Calculated properties

## Hf2 S3 Se1 in Pm, #6, two-dimensional crystal, 4 ML
optB88-vdW results
remark: doubtful
electron affinity (EA): 5.3 eV

## (0001) 1T-Li2NiO2 surface, film thickness 9.9 Å
DFT-r2SCAN results
specific surface energy: 0.5 J/m²

## Sr2SnO4 in Cmce, Rh substituting for Sn, 1 in 4
DFT-r2SCAN results
net μ_spin per cell: 1 Bohr magnetons
largest local magnetic moment (spin contribution): 0.585 Bohr magnetons

## (100) Cu8 Si1 surface in I4/mmm, #139, film thickness 15.0 Å
DFT (LDA) results
remark: doubtful: it includes the strain energy of another functional's geometry
specific surface energy: 2.3 J/m²

## Al1 Ga2 Sb3 in Pmm2, #25, point defect Cd_Ga (site 2 of 3), 1/8 substitution
DFT-PBEsol results
substitution energy: 0.7 eV

## Pd6 Sb2 Si1 in P31m, #157, point defect Bi_Sb, 1/12 substitution
DFT-HSE06 results
electronic density of states near the Fermi level (within about 0.4 eV): 0.261 states/eV per atom

## Cr4Fe5 in I4/mmm, (110) surface, 11.8 Å film
DFT-PBEsol results
electron work function: 5.1 eV

## (001) Ca3 Ga1 In1 surface in Cmcm, #63, film thickness 10.5 Å
DFT-r2SCAN results
specific surface energy: 0.7 J/m²